Computed values

Si(100)-(2×1), with one H on each dimer atom, then modified (H replaced by F: 3.4 per nm²), recoil ejection of SiF from the surface, kick along the outward normal to the group SiF as a whole, which has 3 Si-Si bonds to the surface and whose Si lies 1.51 Å below the highest atom, 1.18 nm² cell at 0 K, one trajectory after a recoil of 8.689 eV; r²SCAN molecular dynamics; maximum retarding force on the recoiling SiF fragment 4.66 eV/Å; vertical displacement of SiF at maximum force 1.20 angstrom; angle of departure from the surface normal as the recoiling SiF comes clear 45 °; E<sub>∥</sub> of SiF as it clears the surface 0.54 eV; internal (rotational + vibrational) kinetic energy of the ejected SiF as it comes clear 0.07 eV; E<sub>k</sub>(slab) when the SiF gets clear of the surface 0.78 eV